Simulation summary

Compound & Symmetry & System & Functional & Lattice parameter along the a axis [angstrom] & Unit-cell parameter c [angstrom] & Mass per unit volume [g/cc] & Average distance from each atom to its closest neighbor [angstrom] & Shortest S nearest-neighbour distance [angstrom] & Distance from S to its farthest first-shell neighbor [angstrom] & measured \\
\hline
2H-TaS₂ & P6₃/mmc & [1-100] axis strained uniaxially by -1.5% & r2SCAN+D3(BJ) & 3.287 & 12.12 & 7.106 & 2.452 & 2.452 & 2.467 & unstrained TaS2 (2H(a), P63/mmc): a = 3.315, c = 12.1 Å; unstrained TaS2 (hexagonal, P63/mmc): density = 6.86 g/cm³ \\